Computed values

compound & case & theory & remark & result \\
\hline
a free-standing (101) film of 6 cation layers cut from tetragonal (P42/nmc) Hf0.5Zr0.5O2 & indexed on a 3.6 × 3.6 × 5.2 Å cell, Hf and Zr in alternate planes, bare, doped with 1 Be for Hf and 1 O vacancy per 45 Å² cell, dopants in the outermost cation layer & r2SCAN on r2SCAN+rVV10 geometries & the same calculation in r2SCAN+rVV10 missed its lab check; the doped film is only metastable; the doped film is only metastable with the dopants in the middle; includes a rearrangement of a face with the dopants in the middle & segregation energy of Be from the film's middle, negative if favorable -1.435 eV per Be \\
reaction CO* → C* + O* on Al/Co-terminated CoAl(110) precovered with 6.6 O per nm² & 0.91 nm² of surface per periodic cell & RPBE//rev-vdW-DF2 & not checked against measurements; the program warned about an electronic state & energy change of the surface reaction, each species adsorbed on its own 0.39 eV \\
the reaction Al(iPr-amd)Cl2* → Al(iPr-amd)Cl* + Cl* on Al/Cu-terminated η2-CuAl(001) (axes b < c < a) & iPr-amd: N,N'-diisopropylacetamidinate & rev-vdW-DF2 & - & Al–Cl distance in the transition state, breaking bond 2.89 angstrom; rigid-slab imaginary frequency at the first-order saddle point, given as a positive number 24 cm^-1; net atomic Bader charges summed over the adsorbate in the transition state -0.58 e; ZPVE correction to the forward barrier height 0.00 eV \\
C on Si's site with added H near the interface of SiO2 on the polar faces of 4H-SiC & 1.4 Å into the 4H-SiC from interface 2, the C face, (000-1), of 4H-SiC against SiO2 & HSE06 & one site in one model; not checked against measurements & energy gained by moving H from an interstitial site 7.0 Å into 4H-SiC to the bound site, E$_F$ at the gap centre of 4H-SiC 1.65 eV; ΔE$_b$ (positive if bound) with respect to H_i 7.0 Å deep in the 4H-SiC, E$_F$ = E$_{CBM}$(4H-SiC) 0.82 eV \\
gaseous GeH2I & name: iodogermyl radical & binary-encounter-Bethe (BEB) theory on G0W0 levels//ωB97X-D3(BJ) & not checked against measurements & electron-impact total ionization cross section (TICS) at 70 eV 10.2 Å²; electron-impact total ionization cross section (TICS) at 100 eV 9.19 Å²; electron-impact total ionization cross section (TICS) at 200 eV 6.56 Å²; electron-impact total ionization cross section (TICS) at 500 eV 3.55 Å²; electron-impact total ionization cross section (TICS) at 1000 eV 2.08 Å² \\
the aqueous cleavage of the Si-O bond of Si(OH)2F-OSi(OH)3 (a cluster model of SiO2) by water & 2 further explicit waters, in pure water, associative path & r2SCAN-D4/SMD//B3LYP-D4 & this method missed its lab check & Gibbs energy of activation at 25 °C taken as the largest increase from the reactants or any preceding minimum 51.9 kJ mol⁻¹; log10(k$_{Eyring}$/s⁻¹) per bond at 25 °C in pure water 3.7 \\
the reaction HCHO* → CH2* + O* on Ru(0001) precovered with 1.3 dmbd per nm² & 1.59 nm² cell, dmbd: 2,3-dimethylbutadiene & r2SCAN+rVV10//rev-vdW-DF2 & the same calculation in rev-vdW-DF2 missed its lab check on clean surfaces' barriers; the clean surface's cell may differ in width & change in apparent activation energy relative to the clean surface, both measured from the gas phase 0.04 eV \\
cubic zinc-blende GaN with 8.33% of the cations substituted by Li and 16.7% by Zr & 0 GPa, Ga$_{36}$Zr$_8$Li$_4$N$_{48}$ quasirandom supercell, single configuration & r2SCAN & not checked against measurements & energy difference from the wurtzite phase, E − E$_{wurtzite}$ 79.4 meV per formula unit \\